{"formula": "H-covered Si(111)", "case": "reaction AsH3(g) + H* → AsH2* + H2(g) (exchange with a surface group; the two bonds swap partners) at a surface Si atom, 1.15 nm² cell", "xc": "r2SCAN+rVV10", "remark": "not checked against measurements", "ΔE‡ relative to the adsorbed reactants [eV]": 1.94, "TS energy relative to isolated reactants [eV]": 1.80, "reverse activation energy relative to the adsorbed products [eV]": 2.27, "overall energy barrier including desorption (largest rise from any state to a subsequent one) [eV]": 1.94}